Computed values

According to r2SCAN meta-GGA, Al-site Ti at the (111) superlattice intrinsic stacking fault in Al3 Sc1 (Pm-3m) (displacement vector 1/3[-1-12]) has a m_Ti at the fault-plane nearest site of 1.24 μB and a magnetic moment of Ti far from the fault of 1.27 μB.
At the r2SCAN meta-GGA level, the complex of two titanium atoms replacing two copper atoms in Cu (Fm-3m) (108-site supercell, 2.71 Å apart, on lattice sites 2.53 Å apart, sharing 4 host neighbours, parallel moments) shows a local magnetic moment on Ti of 0.42 μB.